Simulation summary

Within DFT-PBEsol, a substitutional Co impurity at the Pd site (next to 8 Pd, 2 Pt and 2 Rh) in tetragonal Pd<sub>6</sub>PtRh (No. 123) (substituted fraction x = 1/24) is found to have a lattice constant a of 3.856 Å, a lattice constant c of 7.730 Å, a mean distance from the doped site to its 12 nearest neighbours of 2.690 Å and a change in volume per atom of -0.598 %.